Simulation summary

r2SCAN with HSE06 band edges run on ordered Ga0.75Al0.25P [P-43m, no. 215], Re substituting for Al, ordered alloy, chemical potentials referenced to the elemental phases (remark: not checked against measurements) finished: formation energy for EF in the middle of the band gap = 2.91 eV, lowest-formation-energy charge state at midgap = 0.00 e
HSE06 run on luzonite Ga0.75Al0.25As [P-43m, no. 215], O substituting for As, ordered alloy, chemical potentials referenced to the elemental phases (remark: not checked against measurements) finished: formation energy for EF in the middle of the band gap = -0.67 eV, lowest-formation-energy charge state at midgap = 1 e, ΔEf(q = +1) with the Fermi energy at the VBM = -1.51 eV, ΔEf(q = -1) with the Fermi energy at the VBM = 0.54 eV
r2SCAN with HSE06 band edges run on Ta3N5 [Cmcm, no. 63], Gd substituting for Ta, substitutional on Wyckoff site 4c, surrounded by 6 nitrogen atoms at a mean 2.08 Å, atoms taken from and returned to the pure elements (remark: a lower state may be missing; the guest's 4f shell is frozen; not checked against measurements) finished: formation energy for EF in the middle of the band gap = 1.61 eV, lowest-formation-energy charge state at midgap = -2 e
HSE06 run on cubic La2O3 [Ia-3], interstitial P, with the pure elements as reservoirs (remark: a lower state may be missing; an unsure finite-size correction; not checked against measurements) finished: formation energy for EF in the middle of the band gap = 0.01 eV, lowest-formation-energy charge state at midgap = 5 e, ΔEf(q = +5) with the Fermi energy at the VBM = -12.35 eV
rev-vdW-DF2 with HSE06 band edges run on rutile GeO2 [P42/mnm], Pt on Ge's site, with the pure elements as reservoirs (remark: not checked against measurements) finished: formation energy for EF in the middle of the band gap = 3.84 eV, lowest-formation-energy charge state at midgap = 0.00 e
r2SCAN with HSE06 band edges run on cubic ZnS, Li interstitial, each chemical potential set to the energy per atom of the pure element (remark: a lower state may be missing; not checked against measurements) finished: formation energy for EF in the middle of the band gap = -0.80 eV, lowest-formation-energy charge state at midgap = 1 e
rev-vdW-DF2 with HSE06 band edges run on Mg3CdTe4 [P-43m], S on Te's site, an ordered alloy, with the pure elements as reservoirs (remark: not checked against measurements) finished: formation energy for EF in the middle of the band gap = -0.91 eV, lowest-formation-energy charge state at midgap = 0.00 e
r2SCAN with HSE06 band edges run on ordered Hf0.5Zr0.5O2 [Cmmm, no. 65], P substituting for O, site 4g, 1 × Hf + 2 × Zr, mean distance 2.10 Å, all Δμ = 0 relative to the elemental phases (remark: an unsure finite-size correction; not checked against measurements) finished: formation energy for EF in the middle of the band gap = 5.73 eV, lowest-formation-energy charge state at midgap = 5 e